First-principles data

r2SCAN meta-GGA run on Mg3Ga2Al2 (Immm) finished: 450 nm reflectance = 79 %, 550 nm reflectance = 80 %, 633 nm reflectance = 80 %, 650 nm reflectance = 80 %
r2SCAN meta-GGA run on Ta5MoMn4 (P4/mmm) finished: 450 nm reflectance = 60 %, 550 nm reflectance = 59 %, 633 nm reflectance = 59 %, 650 nm reflectance = 58 %
r2SCAN meta-GGA run on tetragonal RuTa2W2 (I4/mmm, tetragonal) finished: 450 nm reflectance = 59 %, 550 nm reflectance = 57 %, 633 nm reflectance = 57 %, 650 nm reflectance = 56 %
r2SCAN meta-GGA run on hexagonal BaInSn (P-6m2, hexagonal) finished: 450 nm reflectance = 39 %, 550 nm reflectance = 46 %, 633 nm reflectance = 47 %, 650 nm reflectance = 47 %
r2SCAN meta-GGA run on cubic CoCuGeRh (F-43m, cubic) finished: 450 nm reflectance = 46 %, 550 nm reflectance = 56 %, 633 nm reflectance = 55 %, 650 nm reflectance = 56 %
r2SCAN meta-GGA run on NiCr2S4 (Fd-3m) finished: 450 nm reflectance = 33 %, 550 nm reflectance = 33 %, 633 nm reflectance = 30 %, 650 nm reflectance = 29 %
r2SCAN meta-GGA run on Nb5Al4 (P63/mcm) finished: 450 nm reflectance = 49 %, 550 nm reflectance = 51 %, 633 nm reflectance = 55 %, 650 nm reflectance = 56 %
r2SCAN+rVV10 run on monoclinic La4PS2Si (P2/m, monoclinic) finished: 450 nm reflectance = 30 %, 550 nm reflectance = 26 %, 633 nm reflectance = 26 %, 650 nm reflectance = 27 %